BaLi₂SiTe₄ in I4̄2m, No. 121, neutral Si antisite on the Li site, 32-atom simulation cell, with respect to the elemental phases by SevenNet-l3i5+D3(BJ) (machine-learned potential) -> defect formation energy 2.9 eV
CsC₂N₅ in C2/c, No. 15 by r2SCAN+SOC (remark: doubtful) -> mean electron mass 5.14 m_e
Pd₂ScY in Fm3̄m, No. 225, neutral Pd antisite on the Y site, supercell of 32 atoms by r2SCAN+SOC -> density of states within about 0.4 eV of the Fermi level 0.593 states/eV per atom
Cu₂Mg₅Ca in Immm, No. 71, (010)-oriented surface, d_slab = 12.3 Å by DFT-LDA -> work function 3.5 eV
tetradymite (Bi₂Te₂S) in R3̄m, No. 166, Br dopant on a Te site, substituted fraction x = 1/14 by HSE06+D3(BJ) -> substitution energy -0.2 eV
Zn₄Pd₂Y in P4₂/mnm, No. 136, (100)-oriented surface, d_slab = 7.3 Å by DFT-LDA -> work function 4.4 eV
CsIF₆ in R3̄, No. 148, (112̄0)-oriented surface, d_slab = 12.2 Å by HISS -> ionization energy 8.9 eV
HfMnAs₂ in P3̄m1, No. 164 by HSE06 hybrid DFT -> density of states within about 0.4 eV of the Fermi level 0.240 states/eV per atom, spin polarisation near the Fermi level 24.56 %, largest spin moment on one atom 4.419 μB
Ni₇Ti₄Ge₆ in Im3̄m, No. 229, Mn dopant on a Ni site (6-fold site), substituted fraction x = 1/14 by DFT (PBEsol) -> substitution energy -0.2 eV
CrAs₂ in C2/m, No. 12, (100)-oriented surface, d_slab = 7.6 Å by DFT (PBEsol) -> net moment 0.3 μB/atom
SnGaBa₂As in P2₁/m, No. 11, (010)-oriented surface, d_slab = 6.9 Å by WC -> electron affinity 3.0 eV
GaMg₂Ca₃ in Cmmm, No. 65 by r2SCAN meta-GGA -> energy of formation -0.2 eV/atom
YPd7Si2 in I4/mmm, (100) surface, 8.0 Å film by HSE12 (remark: doubtful: it includes the strain energy of another functional's geometry) -> surface energy 1.5 J/m2
SnTi₂Hf₂S₁₀, Te dopant on a S site (next to 1 Sn and 2 Ti) in a sheet, substituted fraction x = 1/30 by r2SCAN+rVV10 -> electron affinity 5.7 eV
Fe₃HoBC in P6₃/mmc, No. 194 by PET-OMat-S (machine-learned potential) -> bulk modulus 219 GPa
Sn₂MoNb₅ in P4̄m2, No. 115, vanadium dopant on a Nb site (site 1 of 2), doped with 5% vanadium by r2SCAN+D3(BJ)-ATM -> density of states within about 0.4 eV of the Fermi level 0.933 states/eV per atom
A15 Nb3Sn in Pm-3n by DFT (PBEsol) -> density of states within about 0.4 eV of the Fermi level 1.165 states/eV per atom
Bi₃La in I4/mmm, No. 139, (100)-oriented surface, d_slab = 4.7 Å by DFT-LDA -> density of states within about 0.2 eV of the Fermi level 0.704 states/eV per atom
Ga₂Zn₂Ca₂Ba in R3̄m, No. 166, (112̄0)-oriented surface, d_slab = 9.1 Å by r2SCAN meta-GGA -> work function 3.1 eV
Pb8Se5Te3 in C2/m, As substituting for Te (site 1 of 2), 1 in 9 by r2SCAN+rVV10 -> substitution energy 1.4 eV
Y₂CN₂O₂ in P3̄m1, No. 164, As dopant on a N site, substituted fraction x = 1/18 by r2SCAN meta-GGA -> lattice constant a 3.728 Å, lattice constant c 8.263 Å, mean distance from the doped site to its nearest neighbour 1.700 Å, change in volume per atom 2.124 %
ordered AlP₀.₄Sb₀.₆ in I4̄m2, No. 119 by DFT (PBEsol) -> lowest optical phonon at the zone centre (negative if imaginary) 52.44 cm⁻¹
BaPdP in I41md, (100) surface, 6.6 Å film by r2SCAN meta-GGA -> work function 3.1 eV
Bi₃AsS₃ in P2₁/m, No. 11, (010)-oriented surface, d_slab = 8.2 Å by r2SCAN+D3(BJ) -> electron affinity 4.2 eV
Al₈In in I4/mmm, No. 139, (100)-oriented surface, d_slab = 13.2 Å by DFT-LDA -> density of states within about 0.2 eV of the Fermi level 0.397 states/eV per atom
Zr2SiGe in Pmc21 by DFT (PBEsol) -> volume 18 Å³/atom
Rh₂SrB₂ in Fddd, No. 70, C dopant on a B site, substituted fraction x = 1/12 by WC -> density of states within about 0.4 eV of the Fermi level 0.269 states/eV per atom
YPdGa in Pnma, (001) surface, 7.5 Å film by r2SCAN+SOC (remark: doubtful: it includes the strain energy of another functional's geometry) -> surface energy 1.6 J/m2
PtHf₂S₃Se₃ in Cm, No. 8 by HSE06+D3 -> volume 23 Å³/atom
Ba3HfFe2O9 in P-3m1, neutral Ba vacancy (site 1 of 2), 30-atom cell by DFT (PBEsol) (remark: doubtful: the moment doesn't fit the electron count, so bands are partly filled on this k-mesh) -> net spin moment of the cell 13.53 μB, largest spin moment on one atom 2.906 μB
Sc₂GeO₅ in C2/c, No. 15, neutral vacancy on the O sublattice (site 7 of 8), 48-atom simulation cell, with respect to the elemental phases by r2SCAN+rVV10 -> defect formation energy 7.1 eV
NbSc₂Ba₃O₉ in P3̄m1, No. 164, neutral vacancy on the Ba sublattice (site 1 of 2), supercell of 30 atoms by r2SCAN+SOC -> density of states within about 0.4 eV of the Fermi level 0.695 states/eV per atom